Computed values

Compound  Symmetry  Case  Theory  E_vac − E_VBM [eV]
SrO2 (strontium oxide)  Immm  (100) slab, film 14.7 angstroms in thickness  r2SCAN meta-GGA  3.42
Mg2CdN2 (magnesium cadmium nitride)  I4/mmm  (110) slab, film 8.8 angstroms in thickness  r²SCAN+rVV10  4.32